{"compound": "gas-phase silylation reaction AlCl3 + Si2H6 → Al(SiH3)Cl2 + SiH3Cl", "method": "ωB97X-D3(BJ)", "Al-Cl distance (reacting bond in the first reactant) [Å]": 2.07, "Al-Cl Mayer bond order (reacting bond in the first reactant)": 1.27, "Hirshfeld charge on the Al in the first reactant [e]": 0.54, "Si-Si distance (reacting bond in the second reactant) [Å]": 2.33, "Si-Si Mayer bond order (reacting bond in the second reactant)": 0.95, "Hirshfeld charge on the Si at the reaction site in the second reactant [e]": 0.2}
{"compound": "wurtzite GaN with 50% Sc on the cation sublattice", "system": "(0001)-oriented film at +2% biaxial strain, single Ga24Sc24N48 special quasirandom structure, monodomain", "method": "DFT (LDA)", "remark": "not checked against measurements", "elastic constant C11 [GPa]": 264, "elastic constant C12 [GPa]": 159, "elastic constant C13 [GPa]": 131, "elastic constant C33 [GPa]": 125, "elastic constant C44 [GPa]": 98}